{"formula": "the gas-phase reaction CH3CCH → CH2CCH + H", "xc": "ωB97M(2)//PBE0-D3(BJ)", "reaction enthalpy at 298 K [kJ mol⁻¹]": 385.9}
{"formula": "gas-phase reaction Sn(NEtMe)4 + H2S → Sn(NEtMe)3(SH) + HNEtMe", "xc": "ωB97M(2)//PBE0-D3(BJ)", "remark": "not checked against measurements", "reaction enthalpy at 298 K [kJ mol⁻¹]": -64.8}
{"formula": "gas-phase reaction Hf(CH3O)(MeCp)2(CH3) → Hf(CH3O)(MeCp)(CH3) + MeCp", "xc": "optB88-vdW//PBE0-D3(BJ)", "remark": "not checked against measurements", "reaction enthalpy at 298 K [kJ mol⁻¹]": 370.2}
{"formula": "vapor-phase conversion of RhCl3 and BH3 into RhHCl2 and BH2Cl by exchange of ligands", "xc": "r2SCAN-D4//ωB97X-D3(BJ)", "remark": "not checked against measurements; a ground state's spin is unsure", "enthalpy of reaction at 298 K [kJ mol⁻¹]": -125.0}
{"formula": "gas-phase reaction cyclo[CH(CH3)CH2CH2CH2CH2CH2] → cyclo[CH2CH2CH2CH2CH2CH] + CH3", "xc": "r2SCAN+rVV10//PBE0-D3(BJ)", "reaction enthalpy at 298 K [kJ mol⁻¹]": 335.3}
{"formula": "the gas-phase silylation WCl5 + SiHCl3 → W(SiCl3)Cl4 + HCl", "xc": "CCSD(T)//ωB97X-D3(BJ)", "remark": "not checked against measurements; strong spin-orbit coupling is left out", "enthalpy of reaction at 298 K [kJ mol⁻¹]": 74.2}
{"formula": "gas-phase reaction Pt(acac)2 + HF → PtF(acac) + Hacac", "case": "acac: acetylacetonato", "xc": "PBE0-D3(BJ)", "remark": "not checked against measurements", "reaction enthalpy at 298 K [kJ mol⁻¹]": 191.9, "entropy change of the reaction at 298 K and 1 bar [J/(mol K)]": 83}
{"formula": "homogeneous gas-phase silylation step Al(CH3)2Cl + SiH4 → Al(SiH3)(CH3)2 + HCl", "xc": "PBE0-D3(BJ)//ωB97X-D3(BJ)", "remark": "not checked against measurements", "enthalpy of reaction at 298 K [kJ mol⁻¹]": 160.3}
{"formula": "the gas-phase reaction Si(CH3)3(NHSi(CH3)3) + SiH3OH → Si(CH3)3(OSiH3) + Si(CH3)3(NH2)", "case": "second reactant: a molecular model of a lone silanol, in its smallest model; surface modeled: silica", "xc": "r2SCAN-D4//ωB97X-D3(BJ)", "remark": "not checked against measurements", "enthalpy of reaction at 298 K [kJ mol⁻¹]": -55.8}
{"formula": "gas-phase reaction P(NMe2)3 → PH(NMe2)2 + MeN=CH2", "xc": "ωB97M(2)//PBE0-D3(BJ)", "remark": "not checked against measurements", "reaction enthalpy at 298 K [kJ mol⁻¹]": 116.0}
{"formula": "gas-phase reaction WOCl3 → WOCl2 + Cl", "xc": "optB88-vdW//PBE0-D3(BJ)", "remark": "a ground state's spin is unsure", "reaction enthalpy at 298 K [kJ mol⁻¹]": 378.2}
{"formula": "gas-phase reaction Ga(OEt) → GaH + MeCHO", "xc": "ωB97M(2)//PBE0-D3(BJ)", "remark": "not checked against measurements", "reaction enthalpy at 298 K [kJ mol⁻¹]": 195.8}